substrate-free ZrO2 film 8 cation layers thick, cut parallel to the (110) plane of the monoclinic P21/c crystal, unpassivated / r2SCAN+rVV10 (remark: not checked against measurements; the k-mesh can miss a band edge) / mean ionization potential (IP) of the top and bottom surfaces: 6.04 eV / mean of the top- and bottom-surface EAs: 1.85 eV / calculated VBM–CBM gap (counting any surface states): 4.19 eV
a free-standing (101) film of 5 cation layers cut from tetragonal (P42/nmc) Hf0.5Zr0.5O2, indexed on a 3.6 × 3.6 × 5.2 Å cell, Hf and Zr in alternate planes, bare / r2SCAN+rVV10 (remark: not checked against measurements; the k-mesh can miss a band edge) / mean ionization potential (IP) of the top and bottom surfaces: 7.14 eV / mean of the top- and bottom-surface EAs: 2.76 eV / calculated VBM–CBM gap (counting any surface states): 4.38 eV
free-standing (100) slab of antipolar orthorhombic (Pbca) HfO2 with 6 cation layers, orientation given for a 10.0 × 5.2 × 5.0 Å bulk cell, 2×1 slab cell, adsorbate-free / HSE06 on r2SCAN+rVV10 geometries (remark: not checked against measurements; the k-mesh can miss a band edge) / mean ionization potential (IP) of the top and bottom surfaces: 8.87 eV / mean of the top- and bottom-surface EAs: 3.43 eV / calculated VBM–CBM gap (counting any surface states): 5.44 eV